Calculated properties

At the MACE-MPA-0 (machine-learned potential) level, Al3B2P2As3 [R3m] (-2% biaxial strain in the (11-20) plane) shows an energy relative to the unstrained cell of 7.340 meV/atom and a mean in-plane stress, positive in tension of -3.163 GPa.
At the SevenNet-0+D3(BJ) (machine-learned potential) level, CdMnTe2 [R3m] (-2.25% uniaxial strain along [11-20], other dimensions held) (remark: not the ground state) shows an energy relative to the unstrained cell of 2.498 meV/atom and a uniaxial stress, positive in tension of -1.164 GPa.
At the DFT-r2SCAN level, NbTa5N3 [Cm] (-2% equibiaxial strain in (001)) (remark: doubtful) shows an energy relative to the unstrained cell of 16.68 meV/atom.
According to DFT-PBE, In2AsSb [P-4m2] (-0.75% biaxial strain in the (100) plane) has an energy relative to the unstrained cell of 0.931 meV/atom and a mean in-plane stress, positive in tension of -0.618 GPa.
According to PET-OMat-S (machine-learned potential), AgTi2 [I4/mmm] (-1% equibiaxial strain in (001)) has an energy relative to the unstrained cell of 1.110 meV/atom and a mean in-plane stress, positive in tension of -1.005 GPa.
According to DFT-PBEsol, cubic TiSrO3 [Pm-3m] (uniaxial strain ∥ [111]: +1.5%) has an energy relative to the unstrained cell of 2.229 meV/atom and a uniaxial stress, positive in tension of 4.118 GPa.
According to DFT-PBE, Ta2SrBaO6 [P4/mmm] (uniaxial strain ∥ [100]: -0.8%) has an energy relative to the unstrained cell of 0.719 meV/atom and a uniaxial stress, positive in tension of -2.263 GPa.
At the DFT-PBE level, 2H-AlP (-1% equibiaxial strain in (0001)) shows an energy relative to the unstrained cell of 2.408 meV/atom and a mean in-plane stress, positive in tension of -1.863 GPa.